DFT results

compound & symmetry & case & method & result \\
\hline
C40 CrSi2 & P6222 & - & PBEsol+DMFT & long-time d-shell moment in the paramagnet (maximum over sites) 0.066 Bohr magnetons; largest equal-time local magnetic moment of any d shell 1.807 Bohr magnetons \\
Ca2AlCrF10 & P-1 & at 3 GPa & PBEsol+DMFT & long-time d-shell moment in the paramagnet (maximum over sites) 2.932 Bohr magnetons; largest equal-time local magnetic moment of any d shell 3.014 Bohr magnetons \\
FeIr$_4$ intermetallic & C2/m & under biaxial strain of -2% in the (001) plane & PBEsol+DMFT & long-time d-shell moment in the paramagnet (maximum over sites) 1.083 Bohr magnetons; largest equal-time local magnetic moment of any d shell 2.098 Bohr magnetons; quasiparticle mass enhancement factor m*/m$_b$ 1.595 \\
nickel tungsten phosphide (NiWP$_2$) & P6$_3$/mmc & - & PBEsol+DMFT & long-time d-shell moment in the paramagnet (maximum over sites) 0.028 Bohr magnetons; largest equal-time local magnetic moment of any d shell 0.997 Bohr magnetons; quasiparticle mass enhancement factor m*/m$_b$ 1.084 \\
MnNi$_2$ intermetallic & C2/m & under uniaxial strain of +2.25% in the [010] direction & PBEsol+DMFT & long-time d-shell moment in the paramagnet (maximum over sites) 3.328 Bohr magnetons; largest equal-time local magnetic moment of any d shell 3.538 Bohr magnetons \\
YV2Ru3 & P4/mmm & on the lattice of YNb2Ru3 & PBEsol+DMFT & long-time d-shell moment in the paramagnet (maximum over sites) 0.231 Bohr magnetons; largest equal-time local magnetic moment of any d shell 1.838 Bohr magnetons; quasiparticle mass enhancement factor m*/m$_b$ 1.208 \\
Pt$_3$Ni intermetallic & P4/mmm & under uniaxial strain of +1.6% in the [001] direction & PBEsol+DMFT & long-time d-shell moment in the paramagnet (maximum over sites) 0.355 Bohr magnetons; largest equal-time local magnetic moment of any d shell 1.067 Bohr magnetons; quasiparticle mass enhancement factor m*/m$_b$ 1.325 \\
zirconium manganese oxide (ZrMnO$_4$) & P2$_1$/c & - & PBEsol+DMFT & long-time d-shell moment in the paramagnet (maximum over sites) 2.973 Bohr magnetons; largest equal-time local magnetic moment of any d shell 3.172 Bohr magnetons \\
hexagonal C40 titanium disilicide & - & - & PBEsol+DMFT & long-time d-shell moment in the paramagnet (maximum over sites) 0.057 Bohr magnetons; largest equal-time local magnetic moment of any d shell 1.637 Bohr magnetons; quasiparticle mass enhancement factor m*/m$_b$ 1.095 \\
AgNiS2 & P63/mmc & - & PBEsol+DMFT & long-time d-shell moment in the paramagnet (maximum over sites) 0.258 Bohr magnetons; largest equal-time local magnetic moment of any d shell 1.138 Bohr magnetons; quasiparticle mass enhancement factor m*/m$_b$ 1.332 \\
copper silver nitride (CuAg$_2$N) & C2/m & - & PBEsol+DMFT & long-time d-shell moment in the paramagnet (maximum over sites) 0.006 Bohr magnetons; largest equal-time local magnetic moment of any d shell 0.539 Bohr magnetons; quasiparticle mass enhancement factor m*/m$_b$ 1.013 \\
CuSiS2Se & C2/m & +2.4% biaxial strain in the (001) plane & PBEsol+DMFT & long-time d-shell moment in the paramagnet (maximum over sites) 0.080 Bohr magnetons; largest equal-time local magnetic moment of any d shell 0.459 Bohr magnetons; quasiparticle mass enhancement factor m*/m$_b$ 1.048 \\